DFT results

- RuCu3Al8 (space group C222), under biaxial strain of -1% in the (010) plane: DFT (PBE) density of states within about 0.4 eV of the Fermi energy 0.388 states/eV per atom
- Si3C2Ge (space group Cm), under biaxial strain of +1.5% in the (001) plane: DFT (r2SCAN) density of states within about 0.4 eV of the Fermi energy 0.092 states/eV per atom, strain energy 4.111 meV atom⁻¹, ⟨σ∥⟩ (tension positive) 3.371 GPa
- WTiO4 (space group Pmmm): SCAN density of states within about 0.4 eV of the Fermi energy 0.446 states/eV per atom
- HfVO4 (space group Pc), spins ferromagnetic: DFT (PBEsol) density of states within about 0.4 eV of the Fermi energy 0.348 states/eV per atom, spin polarization near EF 97.24 %, largest local spin magnetic moment μ_spin 0.752 μB
- MnFe2Pd3Ni6 (space group Pmm2), under biaxial strain of +0.8% in the (001) plane: DFT (PBEsol) density of states within about 0.4 eV of the Fermi energy 0.809 states/eV per atom, spin polarization near EF -41.69 %, largest local spin magnetic moment μ_spin 3.439 μB, strain energy 1.220 meV atom⁻¹, ⟨σ∥⟩ (tension positive) 2.026 GPa
- W2Ti2SeTe7 (space group P3m1): DFT (PBEsol) density of states within about 0.4 eV of the Fermi energy 0.441 states/eV per atom
- pyrochlore Cd2Os2O7: DFT (PBEsol) density of states within about 0.4 eV of the Fermi energy 0.557 states/eV per atom
- Ru5Rh (space group P-3m1), under biaxial strain of +1.2% in the (0001) plane: PBE+SOC density of states within about 0.4 eV of the Fermi energy 0.968 states/eV per atom
- Pt4Au3Ag2Sn3 (space group P-3m1), at 3 GPa: DFT (PBEsol) density of states within about 0.4 eV of the Fermi energy 0.397 states/eV per atom
- Ti6C5N (space group P-3m1): vdW-DF-cx density of states within about 0.4 eV of the Fermi energy 0.205 states/eV per atom
- Sb (space group Pm-3m), R-3m starting geometry: r2SCAN+D4 density of states within about 0.4 eV of the Fermi energy 0.455 states/eV per atom
- W2GeSi3 (space group Pm), under uniaxial strain of +3% in the [001] direction: RPBE density of states within about 0.4 eV of the Fermi energy 0.163 states/eV per atom